First-principles data

gaseous [Al(SiH3)3]2 was studied in PBE0-D3(BJ), where its shortest center-to-ligand Al-Si distance equals 2.444 Å, its longest center-to-ligand Al-Si distance equals 2.627 Å, its IAO net atomic charge on the central aluminum atom equals 0.03 e, its atoms-in-molecules (AIM) charge of the central Al atom equals 1.89 e and its through-space distance between the two central atoms equals 2.697 Å.

Within r2SCAN, Al substituting for Si at the (113) twin boundary in C54 TiSi₂ (coverage of 1.4 solute atoms per nm², with c the longest axis and a the shortest) is found to have a closest Al-Si approach of 2.67 Å, a closest Al-Ti approach of 2.80 Å, a Bader charge qB of the Al impurity of 0.94 e and an additional expansion perpendicular to the boundary plane vs. the clean boundary of 0.01 Å.